At the RPBE//rev-vdW-DF2 level, the carbon-depositing step CC(C)CHCHCC* → CCHCHC(C)C* + C* on the (10$\bar{1}$5) face of ruthenium (remark: not checked against measurements) shows a ΔE$_{rxn}$ (species adsorbed separately) of 0.32 eV.
At the rev-vdW-DF2 level, CH$_{3}$NH(ads) → CH$_{2}$NH(ads) + H(ads) on Si-terminated TaSi$_{2}$(10$\bar{1}$2) (remark: not checked against measurements; the surface itself rearranges) shows a ΔE$_{rxn}$ (species adsorbed separately) of 0.39 eV.
According to PBEsol + Kubo-Greenwood, randomly placed Si vacancies in IrSi in Pnma (6.0 per 100 lattice sites, or 12% of the Si sites, atoms at rest, averaged over directions) (remark: not checked against measurements; part may come from the host's own distortion; a cell changed shape, which a film might not allow) has a ρ$_{0}$ of 198 μΩ-cm and a specific residual resistivity of the defects ρ$_{0}$/c of 33 μΩ cm per % of sites.
According to r²SCAN+rVV10, wurtzite Al0.67Sc0.33N with Ga on 50% of the cation sites (stress-free, one quasi-random Ga24Sc16Al8N48 cell) has a longitudinal acoustic velocity along c (open circuit) of 7.47 km/s.
According to RPBE//rev-vdW-DF2, the reaction SiH2N(C(CH3)(NCH3))(CH3)* → SiHN(C(CH3)(NCH3))(CH3)* + H* on Si-terminated NiSi2(111) (remark: not checked against measurements) has a ΔE$_{rxn}$ (species adsorbed separately) of -0.03 eV.
At the r²SCAN+rVV10 level, a single CH$_{4}$ molecule on freestanding graphene with a pore formed by removing one six-carbon ring and capping each of the 6 edge atoms with one H (remark: r2SCAN+rVV10 missed its lab check on the few such cases measured) shows an energy of the penetration transition state with respect to the free gas of 2.75 eV, an E$_{ad}$ at the equilibrium physisorption distance (negative means bound) of -0.173 eV and an activation energy for permeation from the physisorbed state of 2.92 eV.
According to HISS, N_O near the a-Al$_{2}$O$_{3}$/a-InGaZn$_{4}$O$_{7}$ interface (a-InGaZn$_{4}$O$_{7}$ side of interface 1, d = 6.4 Å) (remark: one site in one model; shallow levels aren't counted; includes a wider rearrangement of the stack) has an energetically favored charge state with the Fermi level at the top of the valence band of amorphous InGaZn$_{4}$O$_{7}$ of 3 e and a stable defect charge for the Fermi level at the bottom of the conduction band of amorphous InGaZn$_{4}$O$_{7}$ of -1 e.
At the HSE06 (partly with r²SCAN force constants) + T-matrix and Boltzmann transport level, Ti$_{Zn}$ in ZnInGaO$_{4}$ (indium gallium zinc oxide) in #160 (ordered approximant, net defect charge +2 e, 1×10²⁶ defects/m³, e-ph scattering omitted) (remark: the same calculation in r2SCAN missed its lab check on dopants that give free carriers; the real, disordered material conducts heat much less well) shows an average phonon-defect scattering rate at 0.5 THz due to the mass difference only of 0.00034 ns⁻¹, an average phonon-defect scattering rate at 1 THz due to the mass difference only of 0.0057 ns⁻¹, an average phonon-defect scattering rate at 1.5 THz due to the mass difference only of 0.031 ns⁻¹, an average phonon-defect scattering rate at 2 THz due to the mass difference only of 0.11 ns⁻¹, an average phonon-defect scattering rate at 3 THz due to the mass difference only of 1.5 ns⁻¹ and an average phonon-defect scattering rate at 4 THz due to the mass difference only of 5.8 ns⁻¹.
According to RPBE on rescaled r²SCAN geometries (VASP), substitutional Pd on the Sc sublattice at an anti-phase boundary on (111) in Al$_{3}$Sc (scandium trialuminide) in #221 (fault vector 1/2[1$\bar{1}$0]) (remark: not checked against measurements; the reference site may not be converged; a lower structure may be missing) has a segregation energy at the site closest to the fault plane (negative = bound) of -0.559 eV.
According to r²SCAN+rVV10, monoclinic (P21/c) HfO2 with Mg on 3.12% of the cation sites and compensating vacancies on 1.56% of the O sites (stress-free, one quasi-random Hf31MgO63 cell) has a beta angle of the monoclinic unit cell of 99.4 degrees and an average volume per cation of 34.22 Å3.
According to r²SCAN+rVV10, the reaction Mo(PhEt)2 → C16H19Mo* + H* (by C-H scission, on the surface's metal atoms; Mo(PhEt)2 = bis(ethylbenzene)molybdenum) at a full inhibitor layer of butylphosphonic acid (bound by BuPO3H2 → PC4H10O3* + ½ H2; 5.6 per nm²), less one molecule per cell, on pristine (100) surface of TiN (cell footprint 1.78 nm²) (remark: not checked against measurements; from a constrained structure, not a true saddle) has an E$_{TS}$ − E(separated reactants) of 2.71 eV and a ΔE$_{TS}$ = E$_{TS}$(with inhibitor) − E$_{TS}$(without inhibitor), best site on each surface of 2.78 eV.
According to rev-vdW-DF2, Ag occupying a single Si vacancy 3.1 Å below the δ-Ni$_{2}$Si(100) surface with Ni termination (axis convention b < a < c) (remark: this method missed its lab check on pure metals) has a solute segregation energy (zero at the corresponding site 3.5 Å deep, negative where this site is more stable) of 0.11 eV.
At the B2GP-PLYP-D3(BJ)//ωB97X-D3(BJ) level, the gas-phase ion-pair formation e⁻ + InHF2 → InF2⁺ + H⁻ + e⁻ (remark: not checked against measurements) shows a thermochemical onset at 0 K of 11.36 eV.
According to r²SCAN-D4/SMD//B3LYP-D4, the aqueous cleavage of the Al-O bond of Al(OH)2(H2O)-OSi(OH)3 (a cluster model of a silicate of Al) by acetic acid (microsolvated by 3 extra waters, 1 mol/L etchant, metal binds the entering ligand first) (remark: this method missed its lab check; includes the metal's uptake of water; the metal may hold too few waters; forms with a further bridge, which can be much lower, were left out) has a Gibbs free energy of the reactant complex relative to the separated reactants at 25 °C of -26.7 kJ/mol, an activation free energy from the separated reactants to the first transition state (Al–O bond formation) at 25 °C of -16.3 kJ/mol, a ΔG(INT1) at 25 °C relative to separated reactants (scissile bond intact, incoming non-water ligand coordinated to the metal) of -29.1 kJ/mol, a Gibbs free energy of the second transition state (H transfer) relative to the separated reactants at 25 °C of -17.3 kJ/mol, a Gibbs free energy change at 25 °C from the separated reactants to the second intermediate, with the bond intact and a new non-water ligand on the metal center of -13.9 kJ/mol and a G$_{rel}$ of the 3rd TS (Al-O bond-breaking step, T = 25 °C, zero at isolated reactants) of 7.6 kJ/mol.
At the transition-state theory with Eckart tunneling on r²SCAN-D4//ωB97X-D3(BJ) level, the gas-phase oxidative addition IrCp(CO) + CH4 → IrH(CH3)Cp(CO) (remark: the same calculation in ωB97M-V missed its lab check on rates; needs a change of spin, so may be far slower; may be far slower at low pressure; a path in another spin may be far faster; strong spin-orbit coupling is left out) shows a log10 k (k in cm³ molecule⁻¹ s⁻¹, 100 °C, triplet path, high-pressure limit) of -29.9, a log10 k (k in cm³ molecule⁻¹ s⁻¹, 200 °C, triplet path, high-pressure limit) of -26.1, a log10 k (k in cm³ molecule⁻¹ s⁻¹, 300 °C, triplet path, high-pressure limit) of -23.6 and a log10 k (k in cm³ molecule⁻¹ s⁻¹, 400 °C, triplet path, high-pressure limit) of -21.8.
At the rev-vdW-DF2 level, the surface reaction CCHNHC_ads → CCHNC_ads + H_ads on single-crystal Ni(111) (remark: this method missed its lab check) shows an activation energy from the adsorbed reactant of 1.45 eV.
According to ωB97X-D3(BJ), gaseous Zr(MeCp)⁻ (triplet, anion of: (methylcyclopentadienyl)zirconium) has a ZPE of 3.007 eV.
At the r²SCAN on r²SCAN+rVV10 geometries level, an O atom (in C2H7HfO3; bonded to C and Hf, and to Hf of the surface; one of 2 alike) of the adsorbed product of the step O-Hf(OMe)3* + H2O → O-Hf(OH)(OMe)2* + MeOH (earlier: Hf(OMe)4 monomer binds at O-H and loses OMe as MeOH) on hydroxylated monoclinic HfO2(-111), with 2.3 terminal OH and 2.3 bridging OH per nm² (coverage 0.76 per nm²) (remark: the product may have lower forms) shows an initial-state Bader charge of O (no core hole) of -1.25 e, a QTAIM charge of O in the presence of the core hole, including the hole's charge of -0.73 e, a number of electrons gained by the adsorbate on core-hole formation from Bader analysis, which overestimates the charge transfer of 0.22 and a spread of the O 1s initial-state shifts across like atoms (highest minus lowest) of 0.21 eV.
At the ωB97M-V//r²SCAN+rVV10 level, AlMe3 adsorbed on bare bixbyite Y2O3(111) (not dissociated, surface concentration 0.52E14 cm-2) (remark: not checked against measurements; counts from the monomer, though the vapour can be largely dimers) shows an E$_{ad}$ (negative values indicate attraction to the surface) of -2.95 eV.
According to r2SCAN, a Ga atom (bonded to 5 O; 3.66 Å from the defect) at interstitial H (charge -1; as H on metal; nearest metals Ga at 1.6 Å, Ga at 1.9 Å, Ga at 2.8 Å, Ga at 2.9 Å and Ga at 2.9 Å) in Ga$_{2}$O$_{3}$ in the amorphous phase (remark: not checked against measurements; a learned potential made the glass; usually not the lowest form at this charge; without the cell's charged background, about 0.2 eV higher per unit of positive charge; with the core hole its sign may differ) has an initial-state Ga 1s core-level binding energy shift relative to the Ga average in the defect-free film of -0.25 eV and an initial-state contribution to the Ga 1s binding energy shift, referenced to the same atom with no defect present of -0.18 eV.
At the RPBE-D3//r²SCAN+rVV10 level, CH2 adsorbed on Si(100)-(2×1), with one Cl on each dimer atom (coverage 0.85 per nm², reacted: its C on 2 Si, inserted into a surface bond, and in the surface 1 Si-Si bond opened) (remark: not checked against measurements; other products may be lower) shows a reactive adsorption energy relative to the gas-phase molecule (negative = exothermic) of -4.47 eV.
According to ωB97M-V//ωB97X-D3(BJ), gaseous Hf(CF3)Cl3 (name: trichloro(trifluoromethyl)hafnium) (remark: not checked against measurements) has an ionization energy without geometry relaxation of 11.37 eV, an adiabatic IE with rearrangement upon ionization of 9.82 eV, an EA_vert of 1.13 eV, an adiabatic electron affinity E$_{ea}$ of 1.60 eV and a VDE of the anion of 2.51 eV.
According to a collision-limit estimate on ωB97M-V//PBE0-D3(BJ) with Lindemann falloff, the gas-phase reaction SiI(CH3)3 → Si(CH3)3 + I (remark: not checked against measurements) has a log10 of the upper limit to the rate constant in s⁻¹ at 300 °C in 100 Pa of N$_{2}$ of -14.0.
At the r²SCAN+rVV10 level, the etch step *AlBr + *Br → AlBr2(g) (the Al is an adatom, and takes Br from the terrace) on Al(111) with a terrace Br density of 0.9 per nm² (simulation cell with a 1.10 nm² cross-section parallel to the surface) (remark: not checked against measurements) shows a ΔE$_{rxn}$ (to adsorbed products) of -0.31 eV.